Crystal  Symmetry  System  Method  Remark  Result
rhombohedral Bi2Te3  R-3m, no. 166  +1.6% equibiaxial strain in (0001)  LDA  -  min. optical phonon freq. at Γ (imag. as negative) 43.42 cm⁻¹
monoclinic SbFeO2F2  C2/c, no. 15  6 GPa  LDA  -  maximum atom-resolved spin moment 3.821 μ_B
monoclinic Cd3ZnSe4  Pm, no. 6  -  MS2  doubtful: it includes the strain energy of another functional's geometry  E_form -0.59 eV per atom
monoclinic Sc2GeSiO7  Cm, no. 8  -1.6% equibiaxial strain in (001)  PBEsol  -  lattice parameter a 6.359 Å; b-axis length 8.467 Å; c-axis lattice parameter 4.886 Å; volumetric mass density 3.900 g/cc; average nearest-neighbor distance ⟨dNN⟩ 1.749 Å; min. Si–1NN distance 1.602 Å
cubic Cs2CuYBr6  Fm-3m, no. 225  -  PBEsol  -  volumetric mass density 4.728 g/cc; average nearest-neighbor distance ⟨dNN⟩ 2.885 Å; lattice parameter a 10.80 Å; average nearest-neighbor distance at the 6-coordinate Cu site 2.635 Å
rhombohedral Ni4FeRu3  R-3m, no. 166  5 GPa  PBE  -  net spin moment 0.51 μ_B/atom
hexagonal NaPt3C  P6/mmm, no. 191  at the lattice parameters of NaPt3B  PBE  -  electronic DOS in a window of about ±0.2 eV centered on the Fermi energy 0.208 states/eV per atom
tetragonal Hf2VN3  I4/mmm, no. 139  -  MACE-MPA-0 (machine-learned potential)  -  incompressibility 264 GPa
tetragonal SrIn2Ag  P4/mmm, no. 123  ε = +3% along [100], all other strain components zero  PET-OMat-S (machine-learned potential)  -  min. optical phonon freq. at Γ (imag. as negative) 59.32 cm⁻¹
Pd2Pt3  I4/mmm  -  PBE  -  volume per atom 15.5 Å3/atom
monoclinic PtNi3GeSi3  Pm, no. 6  2 GPa  PBEsol  -  calculated energy gap 0.00 eV
orthorhombic In2TeS  Fmmm, no. 69  uniaxial [001] strain of +1.6%  r2SCAN  -  largest S–ligand distance in the first coordination shell 2.507 Å; mean transverse strain ε_trans -0.330 %
monoclinic Mo4GaSe4S4  Cm, no. 8  -  PBEsol  -  lattice parameter a 11.94 Å; b-axis length 7.017 Å; c-axis lattice parameter 6.928 Å; volumetric mass density 6.214 g/cc; average nearest-neighbor distance ⟨dNN⟩ 2.366 Å; conventional unit cell angle β 124.3 degrees
cubic FeGa4  Im-3m, no. 229  -  PBE+rVV10L  doubtful  E_form -0.13 eV per atom
Cs3LaBr6  Fm-3m  -  HSE06  -  calculated minimum vertical band gap 5.101 eV
Mn2PBr  P3m1  -  r2SCAN  -  total density of states (TDOS) at EF 0.267 states/eV per atom; mean Fermi speed 1.651 10⁵ m/s; maximum atom-resolved spin moment 4.020 μ_B
rhombohedral CdMgC2S6  R-3, no. 148  +1% equibiaxial strain in (0001)  revTPSS  -  calculated minimum vertical band gap 1.516 eV
hexagonal W2Mn3Si  P6_3/mmc, no. 194  (0001)-layered antiferromagnetic order  PBEsol  -  volume per atom 12.4 Å3/atom
tetragonal LuNbO4  P-4m2, no. 115  20 GPa  PBEsol  -  lattice parameter a 3.446 Å; volumetric mass density 9.226 g/cc; average nearest-neighbor distance ⟨dNN⟩ 2.047 Å; min. Nb–1NN distance 1.998 Å; largest Nb–ligand distance in the first coordination shell 1.998 Å; volume change -8.219 %
tetragonal Cs2NiO2  I4/mmm, no. 139  -1.6% equibiaxial strain in (001)  PBEsol  -  net spin moment 0.40 μ_B/atom
trigonal In4NSb3  P3m1, no. 156  -  PET-OMat-S (machine-learned potential)  -  volume per atom 31.2 Å3/atom
Ti2TaC2Si  P63mc  +2.25% biaxial strain in the (0001) plane  PBEsol  -  electronic DOS in a window of about ±0.4 eV centered on the Fermi energy 0.352 states/eV per atom
monoclinic In2PAs  C2, no. 5  -  GFN1-xTB (tight binding)  -  volume per atom 27.3 Å3/atom
tetragonal ScAlN2  P4/mmm, no. 123  -  AM05  -  second-order elastic constant C33 401.7 GPa; second-order elastic constant C44 205.2 GPa